{"compound": "Pd2Ni3 (110) surface", "space_group": "I4/mmm, #139", "system": "t_film = 5.7 Å", "method": "DFT (PBE)", "mean NN distance [Å]": 2.456, "film thickness (nucleus to nucleus) [Å]": 4.001, "minimum nearest-neighbour distance [Å]": 2.355}